Computed values

r2SCAN+D3(BJ) predicts that In₈S₂Se₃Te₃ (Pm, monoclinic) ((001) plane strained biaxially by -1%) has a longest distance from Se to its first shell of neighbours of 2.674 Å and a strain normal to the (001) plane of 0.765 %.
rev-vdW-DF2 predicts that MoSeTe (Pm, monoclinic) ((001) plane strained biaxially by +1.6%) has a longest distance from Se to its first shell of neighbours of 2.583 Å and a strain normal to the (001) plane of -0.831 %.
PBE+D3(BJ) gives ZrSnS2Se2 (Pm) (+2.4% biaxial strain in the (100) plane) a longest distance from Se to its first shell of neighbours of 2.807 Å and a strain normal to the (100) plane of -3.367 %.
DFT-PBE predicts that FeCr2S2Se2 (C2/m) (-1.6% biaxial strain in the (001) plane) has a longest distance from Se to its first shell of neighbours of 2.554 Å and a strain normal to the (001) plane of 1.069 %.
rev-vdW-DF2 predicts that Mo₃Se₂Te₆W (Pm, monoclinic) ((001) plane strained biaxially by +1%) has a longest distance from Se to its first shell of neighbours of 2.571 Å and a strain normal to the (001) plane of -0.528 %.
DFT-PBEsol predicts that PbSe₈Ta₂Ti (Cm, monoclinic) ((001) plane strained biaxially by +1.6%) has a longest distance from Se to its first shell of neighbours of 2.684 Å and a strain normal to the (001) plane of -1.281 %.
DFT-PBEsol gives CdSSeZn (Pmm2, orthorhombic) (external pressure of 1.5 GPa) a longest distance from Se to its first shell of neighbours of 2.592 Å and a change in volume of -2.207 %.
DFT-PBEsol gives GeRb₂Se₃ (C2/m, monoclinic) (uniaxially strained by -0.8% along [001]) a longest distance from Se to its first shell of neighbours of 2.441 Å and a mean transverse strain of 0.163 %.
DFT-PBEsol gives ordered SnS₁.₂₅Se₀.₇₅ (Cm, monoclinic) (uniaxially strained by -2.4% along [010]) a longest distance from Se to its first shell of neighbours of 2.696 Å and a mean transverse strain of 0.525 %.
rev-vdW-DF2 predicts that Ge₇Se₅SnTe₃ (Pm, monoclinic) ((001) plane strained biaxially by +3%) has a longest distance from Se to its first shell of neighbours of 2.765 Å and a strain normal to the (001) plane of -1.356 %.
DFT (LDA) predicts that Cu2In2SSe3 (C2) (+1.5% biaxial strain in the (100) plane) has a longest distance from Se to its first shell of neighbours of 2.604 Å and a strain normal to the (100) plane of -2.060 %.
DFT-PBE predicts that CdS₃SeZn₃ (Cm, monoclinic) ((001) plane strained biaxially by -0.8%) has a longest distance from Se to its first shell of neighbours of 2.510 Å and a strain normal to the (001) plane of 0.788 %.
DFT-PBEsol gives Pb₆SSe₃Te₂ (Pm, monoclinic) (uniaxially strained by +1.5% along [001]) a longest distance from Se to its first shell of neighbours of 3.098 Å and a mean transverse strain of -0.520 %.
DFT-PBEsol predicts that ordered FeSe₀.₅Te₀.₅ (Pmmn, orthorhombic) has a longest distance from Se to its first shell of neighbours of 2.506 Å.
rev-vdW-DF2 predicts that Ge₄SSe₂Te (Pm, monoclinic) (uniaxially strained by -1% along [010]) has a longest distance from Se to its first shell of neighbours of 2.609 Å and a mean transverse strain of 0.405 %.
DFT-PBEsol gives ordered Zn₀.₇₅Hg₀.₂₅Se (Pm, monoclinic) ((010) plane strained biaxially by -1.5%) a longest distance from Se to its first shell of neighbours of 2.614 Å and a strain normal to the (010) plane of 1.493 %.